With r2SCAN, harmonic, we obtain for pyrochlore Ru2Tl2O7 a lowest optical phonon at Γ (negative if imaginary) by r2SCAN of 42 cm⁻¹, a highest phonon at Γ without the LO shift by r2SCAN of 704 cm⁻¹, a lowest phonon among the waves that double the cell (negative if imaginary) by r2SCAN of 34 cm⁻¹, a most imaginary phonon (negative, or 0 if there is none) by r2SCAN of 0 cm⁻¹, a top of the phonon spectrum by r2SCAN of 704 cm⁻¹ and a mean phonon frequency by r2SCAN of 305 cm⁻¹.

Calculations on Ce2SrO4 in I-42d, no. 122 with DFT-r2SCAN yield a formation energy of -3.39 eV/atom.

With r2SCAN+U+rVV10, we obtain for Cu5GaRuV6O23 in P21 a volume of 11.2 Å³/atom.

With DFT-r2SCAN, we obtain for a (11-216) slab of strontia (SrO) in P6_3/mmc, no. 194 (remark: on (1 1 −2 16), C next to Sr, H to O) an energy of CH4's fragments side by side in r2SCAN of -0.09 eV.

Calculations on AlLu3C3 in Pnma, no. 62 with DFT-r2SCAN yield a density of 9.69 g/cm³, an energy above competing phases of 49 meV/atom and a cohesive energy of 6.14 eV/atom.

With DFT-r2SCAN, we obtain for V5NbC3 (111) in C2/m, no. 12 a surface energy of 2.80 J/m2.

With DFT-r2SCAN, we obtain for Mg6GeO8 (120) in Cmcm, no. 63 an ionization energy of 5.64 eV.

Calculations on Ta5O8 in P4/m, no. 83 with r2SCAN+rVV10 yield a bulk modulus of 204 GPa.

With r2SCAN+rVV10, we obtain for the (10-1) surface of AgMg3PdVO4(PO4)2 in C2/c a surface energy of 1.05 J/m2.

Calculations on SrBaK4O4 in P-3m1, no. 164 with DFT-r2SCAN yield a formation energy of -1.77 eV/atom.

Calculations on NbMnSi in P-62m with DFT-r2SCAN yield a bulk modulus of 158 GPa.

With DFT-PBEsol, we obtain for Zn12Sr in Fm-3c, no. 226 (compare: mixture) a volume in PBEsol of 16.00 Å³ per atom and a formation energy in PBEsol of -0.185 eV per atom.